Computed values

amorphous InGaZnO4 with a low mass density of 4.75 g cm⁻³, Zn atom (bonded to 4 O; 3.08 Å from the defect) at an O vacancy holding two H (charge +2; as one H on metal and a hydroxyl; the missing O was bonded to 2 In, 1 Ga and 1 Zn; nearest metals Ga at 1.9 Å, In at 2.2 Å, In at 2.6 Å, Zn at 2.6 Å and Zn at 3.5 Å) | HSE06 on r²SCAN geometries (remark: such values missed their lab check; a learned potential made the glass) | ⁶⁷Zn quadrupolar coupling constant C_Q 26.1 MHz